Computed values

Compound & Space group & Method & Result \\
\hline
C$_7$H$_4$Ag$_2$O$_6$S & P$\bar{1}$ & r2SCAN+rVV10 & number of 2p electrons per oxygen atom in filled states 4.8; mean energy of the filled oxygen 2p states measured from the valence band edge -4.38 eV; number of 3p electrons per sulfur atom in filled states 1.4; mean energy of the filled sulfur 3p states measured from the valence band edge -7.58 eV \\
Pt$_6$WV & P$\bar{6}$m2 & r2SCAN meta-GGA & volume 15.1 Å³/atom \\
PtFe$_4$Zr & F$\bar{4}$3m & r2SCAN meta-GGA & plasma frequency 2.98 eV; r.m.s. Fermi speed 2.11 ×10⁵ m/s; bulk resistivity × electron mean free path 16.8 ×10⁻¹⁶ Ω m²; current spin polarization 50 % \\
InCo$_4$Ti$_3$ & P4/mmm & r2SCAN meta-GGA & Fermi-level DOS projected onto Ti 3d orbitals (per eV per Ti atom) 0.48; Fermi-level DOS projected onto Co 3d orbitals (per eV per Co atom) 0.14; Fermi-level DOS projected onto In 5s orbitals (per eV per In atom) 0.012; Fermi-level DOS projected onto In 5p orbitals (per eV per In atom) 0.20 \\
olivine-type lithium nickel phosphate & - & r2SCAN+U & net magnetization 0.00 μB per atom \\
AuPd$_2$Mo & P4/mmm & r2SCAN meta-GGA & average partial charge on molybdenum by Bader partitioning 0.76 e; average partial charge on palladium by Bader partitioning -0.30 e; average partial charge on gold by Bader partitioning -0.16 e \\
Zr4Co4Si7 & I4/mmm & r2SCAN meta-GGA & Co-site V$_{zz}$ 2.76 ×10²¹ V/m²; (V$_{xx}$ − V$_{yy}$)/V$_{zz}$ at the Co site 0.95; size of the Co NMR quadrupolar coupling C$_Q$ 28.0 MHz; position of the highest-frequency peak in the cobalt NQR spectrum 5.42 MHz \\
RhMn$_3$Hf$_4$ & P2/m & r2SCAN meta-GGA & volume 17.6 Å³/atom \\